Calculated properties

We ran PET-OMAD-S (machine-learned potential) on TaW4 [No. 166] ((11-20) plane strained biaxially by +1%) and found that its cell volume per atom is 16.2 Å^3/atom. We ran PBEsol on ordered WTiGe1.5Si2.5 [No. 99] and found that its cell volume per atom is 14.2 Å^3/atom.